r2SCAN meta-GGA run on CrF2 [P21/c] finished: density = 3.82 g/cm³, energy above competing phases = 58 meV/atom, cohesive energy = 4.45 eV/atom; vs expt.: density = 3.79 g/cm³ (298 K), cohesive energy = 4.75 eV per atom (heats of formation)
r2SCAN meta-GGA run on Sr4FeO5 [Pmmm, No. 47] finished: density = 5.08 g/cm³, energy above competing phases = 37 meV/atom, cohesive energy = 5.28 eV/atom
r²SCAN+rVV10 run on AgInOCl2 [Pmmn] finished: density = 5.10 g/cm³, energy above competing phases = 27 meV/atom, cohesive energy = 3.53 eV/atom
DFT (PBE) run on Sc5MnSi4 [C2/m, No. 12] finished: density = 3.58 g/cm³, cohesive energy = 4.96 eV/atom, states at Fermi level = 0.62 per eV per atom
r²SCAN+rVV10 run on ZnSiTe3 [C2/m, No. 12] finished: density = 4.85 g/cm³, cohesive energy = 3.00 eV/atom
r2SCAN meta-GGA run on Rb17Gd5O16 [P21/m] finished: density = 4.44 g/cm³, energy above competing phases = 7 meV/atom, cohesive energy = 4.06 eV/atom
r²SCAN+U run on CaVO3 [C2/c, No. 15] finished: density = 4.29 g/cm³; vs expt.: CaVO3 (perovskite type, Pnma): density = 4.291 g/cm³ (X-ray cell volume)
r2SCAN meta-GGA run on ScIrSi2 [Pnma, No. 62] finished: density = 8.00 g/cm³, energy above competing phases = 6 meV/atom, cohesive energy = 6.06 eV/atom, states at Fermi level = 0.15 per eV per atom
r2SCAN meta-GGA run on KGaO2 [I-42d, No. 122] finished: density = 3.89 g/cm³, energy above competing phases = -127 meV/atom, cohesive energy = 4.39 eV/atom; vs expt.: KGaO2 (Pbca): density = 3.78 g/cm³
DFT (PBE) run on MnCl2 [R-3m, No. 166] finished: density = 2.61 g/cm³, energy above competing phases = -205 meV/atom, cohesive energy = 3.37 eV/atom; vs expt.: density = 2.98 g/cm³ (scacchite, specific gravity), cohesive energy = 3.5 eV per atom (heats of formation)
r2SCAN meta-GGA run on YMg2Ir3 [P-3m1] finished: density = 11.94 g/cm³, energy above competing phases = 138 meV/atom, cohesive energy = 5.29 eV/atom, states at Fermi level = 0.38 per eV per atom
r2SCAN meta-GGA run on CeNi2Sb2 [I4/mmm, No. 139] finished: density = 8.23 g/cm³, energy above competing phases = 55 meV/atom, cohesive energy = 4.31 eV/atom, states at Fermi level = 0.40 per eV per atom